Calculated properties

## Cl-terminated m-HfO2(-111) (9.2 Cl nm⁻²), ligand transfer Cl* + Ga(CH3)3 → CH3* + GaCl(CH3)2, which hands CH3 to a top Hf atom (originally bonded to 4 O and 3 Cl), A = 1.31 nm² per surface cell
rev-vdW-DF2//r2SCAN+rVV10 results
remark: not checked against measurements; a far lower form of the product probably exists; includes the strain of a crowded layer
overall reaction energy, separated reactants to separated products: 0.50 eV
ΔE from separated reactants to adsorbed products, prior to desorption: -0.07 eV
reaction energy of the product desorption step: 0.57 eV

## HF-mediated Sn–O bond scission in aqueous Sn(CH3)(OH)2-OSn(OH)2CH3 (a molecular model of a tin-oxo photoresist), with 3 extra explicit water molecules and 1 M etchant, route where the new group first attaches to the metal
LC-ωPBE-D3(BJ)/SMD//B3LYP-D4 results
remark: this method missed its lab check; the metal has fewer neighbors than in many solids, so may react far more easily than its film; the metal may hold too few waters; ωB97M-V's barriers on metals are below measured ones; forms with a further bridge, which can be much lower, were left out
Gibbs free energy barrier at 25 °C (largest rise from the reactants or any preceding minimum): 26.2 kJ mol⁻¹
log₁₀(k_TST/s⁻¹) per bond (25 °C, [etchant] = 1 M): 8.2

## zinc-blende indium phosphide, P_In-Si_In, most favourable atomic arrangement for each defect charge
HSE06 hybrid DFT results
(+2/+1) charge transition level above the VBM at -1.5% hydrostatic volume change: 0.462 eV
(+2/+1) charge transition level above the VBM at +1.5% hydrostatic volume change: 0.477 eV
charge transition level ε(+2/+1) relative to the VBM at -2% biaxial strain in the (001) plane, most favorable defect orientation: 0.319 eV
charge transition level ε(+2/+1) relative to the VBM at +2% biaxial strain in the (001) plane, most favorable defect orientation: 0.252 eV
(+2/+1) charge transition level above the VBM at -1% strain under uniaxial stress along [110], most favorable defect orientation: 0.392 eV
(+2/+1) charge transition level above the VBM at +1% strain under uniaxial stress along [110], most favorable defect orientation: 0.370 eV

## single CH4 molecule on freestanding single-layer 1H-MoS2 with a one-ring pore removing three Mo and three S columns
rev-vdW-DF2 on r2SCAN+rVV10 geometries results
remark: r2SCAN+rVV10 missed its lab check on the few such cases measured; the empty sheet may be in a higher spin state; the well may be in a higher spin state; the molecule can also react with the sheet
energy of the physisorbed state relative to the separated adsorbate and surface: -0.340 eV

## aqueous [Cr(C2H5O7P2)(H2O)4] complex, octahedral, quartet, ligand bound by 2 phosphoryl O, protonated at alcohol O and phosphoryl O; ligand, in any protonation state: 1-hydroxyethane-1,1-diphosphonate
ωB97M-V/SMD//B3LYP-D4 with 12 explicit outer waters results
net IAO charge on the outer-sphere waters: 0.18 e

## the reaction AlH3(N(CH3)3)* → AlH3* + N(CH3)3* on Al-terminated RuAl(100) precovered with 5.6 Cl per nm², 1.07 nm² cell
r2SCAN+rVV10//rev-vdW-DF2 results
remark: the same calculation in rev-vdW-DF2 missed its lab check on clean surfaces' barriers; the search may have missed a lower arrangement of the layer; no saddle, and the path may rise further
ΔE_max of the proposed path vs. adsorbed reactant: 1.47 eV
E_max of the proposed path vs. gas-phase reactant: -2.07 eV

## substitutional chlorine impurity (Cl_O) in amorphous Ga2O3, at the position of a host O atom formerly bound to Ga (1.81 Å), Ga (1.89 Å) and Ga (1.90 Å)
HSE06 hybrid DFT results
remark: a learned potential made the glass; not checked against measurements; one site in one model; one of its charges may have a lower form; the ion has left its site, so it's more like an interstitial near a neutral vacancy; includes a lasting rearrangement of the glass
(−/+) transition level below the conduction band: 0.21 eV

## Mo(N(CH3)2)4 adsorbed on Mo(321) precovered with 3.0 N(CH3)2 per nm², lateral cell area: 1.67 nm²
rev-vdW-DF2 results
sum of net atomic Bader charges over the adsorbate: -0.92 e
ΔΦ (after minus before adsorption): -0.25 eV
highest harmonic wavenumber of the adsorbate: 3064 1/cm

## bulk crystalline SrF2 (Fm-3m), etch reaction SrF2(s) + 2 C2H6(g) → Sr(C2H5)2(g) + 2 HF(g)
HSE06-D3(BJ)//r2SCAN+rVV10 results
remark: only r2SCAN+rVV10 has a lab check's verdict
overall reaction energy, normalised to the number of atoms removed: 10.21 eV

## bare C54-TiSi2(001), surface Si atom (bonded to 2 Si and 4 Ti, and to Ti of the adsorbate; 0.1 Å below the adsorbate-free surface's top heavy atom) beside reacted TiCp(NMe2)3 (split into C6H18N3Ti (on Si and Ti) and C5H5 (on Ti)), coverage 0.64 per nm²
r2SCAN ΔSCF on r2SCAN+rVV10 geometries results
remark: its lab check passed, but had no case like this; the thin slab distorts; the surface is metastable, as it has a lower form; other products may be lower
EB(Si 2p3/2) (EF = 0, calibrated to one experimental line): 98.81 eV
Si 2p3/2 binding energy shift relative to the substrate peak: -0.16 eV
initial-state Si 2p3/2 chemical shift referenced to the substrate signal: -0.07 eV
screening component of the substrate-referenced silicon 2p3/2 binding-energy shift: -0.09 eV

## θ-CuAl2(001) (Al-terminated)/α-quartz SiO2(0001) (O-terminated) CSL interface with Ta in place of Cu, 1 solute per 1.08 nm², 3:5 surface unit cell match, twist angle 15°, SiO2 strain 3.5% and -0.4%
r2SCAN meta-GGA results
remark: not checked against measurements; an idealized interface, with no sites tried inside the SiO2; the partner has distorted
E_seg at the most stable segregation site, relative to a substitutional site in bulk CuAl2 (negative if bound): -1.31 eV

## dimerized Ge(100)-(2×1) with one terminal Ge-H bond per dimer atom, etch step (*Ge)2(*GeH)GeF + F2(g) → (*Ge)2GeF2 + *GeHF (F2 breaking the Ge-Ge dimer bond), 1.28 nm² slab model
r2SCAN+rVV10 results
remark: not checked against measurements
product energy minus the sum of the isolated reactant energies: -6.67 eV